Computed values

| compound | system | theory | remark | ionization potential change ΔI compared with the bare slab (bulk valence band top to vacuum level, both faces averaged) [eV] |
|---|---|---|---|---|
| a free-standing (011) film of 8 cation layers cut from polar orthorhombic (Pca21) Hf0.5Zr0.5O2 | polar axis c, Hf and Zr in alternate planes, with 1 × (O replaced by N on the positive face and H⁺ added on the negative face) per 37 Å² cell | one-shot HSE06 on r2SCAN+rVV10 orbitals and geometries | not checked against measurements; the bare film is only metastable; sensitive to the arrangement of H | 0.00 |
| t-ZrO2 (110) slab in vacuum (P42/nmc, 6 cation layers) | indexed in a 3.6 × 3.6 × 5.2 Å basis, double-sided replacement of oxygen with NH, 1 per side per 26 Å² cell | HSE06 on r2SCAN+rVV10 geometries | not checked against measurements; the bare film is only metastable; it may have no barrier to the lower form; sensitive to the arrangement of H; only metastable | -0.98 |
| polar o-phase (Pca21) HfO2 (011) film with 8 layers of metal ions and vacuum on both sides | polar axis [001], H2O-covered surfaces (1 H2O/37 Å² each) | one-shot HSE06 on r2SCAN+rVV10 orbitals and geometries | not checked against measurements; the bare film is only metastable; it may have no barrier to the lower form; sensitive to the arrangement of H; only metastable | 0.67 |